Computed values

r²SCAN gives monoclinic In₈Al₂P₈BiSb in Pm ((010)-plane biaxial strain: -2%) a calculated minimum direct energy gap of 0.284 eV. LDA predicts that Ir2TiGa in Fm-3m has a formation energy per atom of -0.69 eV per atom. HISS predicts that monoclinic U₂CoS₅ in C2/c has a maximum local spin moment of 1.855 μB. r²SCAN gives orthorhombic MgSnCSe in Aem2 a total energy with respect to the I212121-ordered phase of 52.97 meV/atom. r²SCAN gives MnCo2Ni in I-4m2 (remark: doubtful) a V/N of 11.5 Å³/atom. optB88-vdW gives orthorhombic Zn₂GaMg in Pmma (remark: doubtful: it includes the strain energy of another functional's geometry) a formation energy per atom of -0.02 eV per atom. r²SCAN predicts that ScGaNb2O8 in P-1 (+1.5% biaxial strain in the (010) plane) has a maximum distance from Ga to its first-shell neighbors of 2.119 Å and an εzz (z normal to the (010) plane) of -1.458 %. EAM (force field) predicts that FePd5 in P4/mmm has a C44 of 76.69 GPa, a Poisson's ratio (Hill) of 0.373, a polycrystalline longitudinal sound velocity of 4.764 km s⁻¹, a S-wave velocity of the polycrystalline material of 2.144 km s⁻¹ and an elastic-constant Debye temperature TD of 297.0 K.